Calculated properties

When SiO2 [C2] is calculated with LDA, the theoretical maximum gap around the Fermi energy is 5.660 eV and the theoretical HOMO-LUMO gap is 5.660 eV. When SiO2 (amorphous) is measured, the band gap is 8.9 eV (approximate).

When a neutral Al vacancy in tetragonal Al<sub>2</sub>CuRh<sub>3</sub> [P4/mmm] (24-atom host supercell) is calculated with r²SCAN, the DOS near E<sub>F</sub> (about ±0.4 eV) is 0.710 states/eV per atom.

We ran HSE06 on a neutral Ga vacancy (site 1 of 4) in InGa4P2Sb3 [R3m] (30-atom cell) and found that its DOS near E<sub>F</sub> (about ±0.4 eV) is 0.217 states/eV per atom.

When the (11-20) surface of rhombohedral BiLuO<sub>3</sub> [R3c] (11.8 Å thick layer) is calculated with HSE06, the theoretical band gap is 3.72 eV.

We ran PBEsol on a neutral Fe vacancy in FeIr4Al3 [P4/mmm] (32-atom cell, from the pure elements) and found that its E<sub>f</sub> is 0.48 eV.

We ran HISS on Hg on the Au site in tetragonal Au<sub>2</sub>InPd [P4/mmm] (1 out of 16) and found that its DOS near E<sub>F</sub> (about ±0.4 eV) is 0.317 states/eV per atom.

When a (110) film of LaCN2F (about 13 Å thick (on the ordered crystal's own axes), with Cl for the outermost F) is calculated with r²SCAN, the ionization energy is 6.44 eV.

We ran PBEsol on In2Al3GaP4As2 [C2] (remark: doubtful) and found that its electron band mass is 0.18 m_e.

When a (11-20) surface slab of AuBa<sub>3</sub> (≈14 Å thick, Au → Pd substitution at the outermost Au sites) is calculated with r²SCAN, the DOS near E<sub>F</sub> (about ±0.2 eV) is 1.253 states/eV per atom.

When Sb on the Bi site in tetragonal Bi<sub>2</sub>CuPd<sub>9</sub> [P4/mmm] (1 out of 4) is calculated with MACE-MPA-0 (machine-learned potential), the ΔE<sub>sub</sub> is -0.54 eV.

We ran HSE06 on the (11-20) surface of SrBeAsH [P3m1] (5.9 Å film) and found that its EA is 2.71 eV.

When the (010) surface of monoclinic Gd<sub>2</sub>OS<sub>2</sub> [P2<sub>1</sub>/c] (10.4 Å thick layer) is calculated with HISS, the theoretical band gap is 3.41 eV.

We ran MACE-MPA-0 (machine-learned potential) on a neutral Ir-on-Al antisite in Zr2Ir2NiCuAl2 [P-4m2] (32-atom cell, from the pure elements) and found that its E<sub>f</sub> is 1.25 eV.

We ran r²SCAN on monoclinic CaGa<sub>4</sub> [C2/m] and found that its cell volume per atom is 19.8 Å3/atom.

We ran HSE06 on Ge on the Si site in hexagonal Al<sub>6</sub>FeSi<sub>2</sub> [P-62m] (1 out of 6) and found that its DOS near E<sub>F</sub> (about ±0.4 eV) is 0.251 states/eV per atom.

When the (10-10) surface of hexagonal Au<sub>5</sub>Cu [P-62m] (8.5 Å thick layer) is calculated with r²SCAN, the average nearest-neighbor distance is 2.724 angstrom, the extent of the slab's atomic coordinates along the surface normal is 6.978 angstrom and the shortest interatomic distance d<sub>min</sub> is 2.698 angstrom.

We ran r²SCAN on orthorhombic ordered TiMo<sub>0.5</sub>W<sub>0.5</sub>Ge<sub>2</sub>Si<sub>2</sub> [C222] and found that its ΔH<sub>f</sub> is -0.25 eV per atom.

We ran optB88-vdW on a neutral Rh vacancy in tetragonal CMgNiRh<sub>2</sub> [P4/mmm] (30-atom host supercell) (remark: doubtful: the average over energy may be far from the value at the Fermi level itself, and can even change the other way) and found that its DOS near E<sub>F</sub> (about ±0.4 eV) is 0.428 states/eV per atom.

We ran BLYP on a (001) film of SrS (about 15 Å thick, with Cd for the outermost Sr) and found that its ionization energy is 5.79 eV.

We ran r²SCAN on Sn on the Al site in hexagonal AlPtZn<sub>2</sub> [P6<sub>3</sub>/mmc] (1 out of 8) and found that its DOS near E<sub>F</sub> (about ±0.4 eV) is 0.204 states/eV per atom.

We ran HSE06 on orthorhombic AuCs<sub>2</sub>Sb [Cmcm] and found that its theoretical maximum gap around the Fermi energy is 1.714 eV and its theoretical HOMO-LUMO gap is 1.714 eV.

When a (110) surface slab of GaYZr<sub>2</sub> (≈8-Å-thick layer with the outermost Zr substituted by Hf, indices in the ordered crystal's lattice basis) is calculated with PBEsol, the vacuum work function is 3.28 eV.

When a neutral F interstitial defect in orthorhombic AlIn<sub>2</sub>Sb<sub>3</sub> [Pmmn] (vs. pure elements, 24 atoms/cell) is calculated with r²SCAN (remark: doubtful: it includes the strain energy of another functional's geometry), the E<sub>f</sub> is -3.49 eV.

When the (110) surface of cubic CuGaHf<sub>2</sub> [Fm-3m] (4.6 Å thick layer) is calculated with PBEsol, the vacuum work function is 4.23 eV.